DFT results

Q: What does r2SCAN+rVV10 give for BiSr4Se2 [Cmcm, orthorhombic]?
A: The average net Bader charge per Sr atom is 1.37 e, the average net Bader charge per Bi atom is -2.04 e and the average net Bader charge per Se atom is -1.56 e.

Task: estimate the DFT (r2SCAN) result for ZnNi2La2 [P4/mbm, tetragonal].
Answer: average net Bader charge per La atom 1.22 e, average net Bader charge per Ni atom -0.92 e and average net Bader charge per Zn atom -0.59 e

Task: estimate the DFT (r2SCAN) result for Sn3Ta12As [Pmmm, orthorhombic].
Answer: average net Bader charge per Ta atom 0.32 e, average net Bader charge per Sn atom -0.87 e and average net Bader charge per As atom -1.23 e

Task: estimate the DFT (r2SCAN) result for GaZn2Sr3 [P4/mmm, tetragonal].
Answer: average net Bader charge per Sr atom 1.25 e, average net Bader charge per Zn atom -1.19 e and average net Bader charge per Ga atom -1.37 e

Task: estimate the DFT (r2SCAN) result for Rb3ZnSn4 [Pmmn].
Answer: average net Bader charge per Rb atom 0.74 e, average net Bader charge per Zn atom -0.19 e and average net Bader charge per Sn atom -0.51 e

Task: estimate the DFT (r2SCAN) result for Mg4NiCu [P6222].
Answer: average net Bader charge per Mg atom 1.36 e, average net Bader charge per Ni atom -2.83 e and average net Bader charge per Cu atom -2.63 e

Task: estimate the DFT (r2SCAN) result for Pd2Ca3P4 [C2/m, monoclinic].
Answer: average net Bader charge per Ca atom 1.44 e, average net Bader charge per Pd atom -0.63 e and average net Bader charge per P atom -0.76 e

Q: What does DFT (r2SCAN) give for Ti6PtAu [Pm-3]?
A: The average net Bader charge per Ti atom is 0.89 e, the average net Bader charge per Pt atom is -2.82 e and the average net Bader charge per Au atom is -2.50 e.

Q: What does r2SCAN+rVV10 give for USrCs2Se4 [P2/m, monoclinic]?
A: The average net Bader charge per Cs atom is 0.77 e, the average net Bader charge per Sr atom is 1.50 e, the average net Bader charge per U atom is 2.01 e and the average net Bader charge per Se atom is -1.26 e.

Q: What does r2SCAN+U give for Hg2Co2O2(SO4)2·H2O [Pbcm, orthorhombic]?
A: The average net Bader charge per Hg atom is 1.09 e, the average net Bader charge per Co atom is 1.49 e, the average net Bader charge per H atom is 0.66 e, the average net Bader charge per S atom is 4.10 e and the average net Bader charge per O atom is -1.33 e.

Task: estimate the DFT (r2SCAN) result for ZnCo2Ta2Ti5 [P4/mbm, tetragonal].
Answer: average net Bader charge per Ti atom 1.16 e, average net Bader charge per Ta atom -0.28 e, average net Bader charge per Co atom -1.94 e and average net Bader charge per Zn atom -1.35 e

Task: estimate the DFT (r2SCAN) result for NiCu3 [Imm2].
Answer: average net Bader charge per Ni atom -0.08 e and average net Bader charge per Cu atom 0.03 e